Computed values

| crystal | symmetry | system | method | remark | core-level P 2p binding-energy shift (relative to the perfect crystal) [eV] | initial-state part of the P 2p shift (relative to the perfect crystal) [eV] | final-state (screening) part of the P 2p shift (relative to the perfect crystal) [eV] |
|---|---|---|---|---|---|---|---|
| zincblende GaP | F-43m, no. 216 | V_P defect, charge +3, atom: P with 4 Ga at 2.29 to 2.41 Å, 3.9 Å from the defect | r2SCAN ΔSCF | such values missed their lab check, which had only other elements; one k-point can split like atoms by about 0.3 eV | 0.95 | 0.96 | -0.01 |